Simulation summary

Crystal  Symmetry  Functional  Bulk modulus [GPa]
Fe₂CoAl₄  I4/mmm  r2SCAN  113
La₂InSn₈  P4/mmm  r2SCAN  49
Ag₃Mg₂PtO₆  C2/m  r2SCAN  129
Rh₂SnP  Pmmn  r2SCAN  167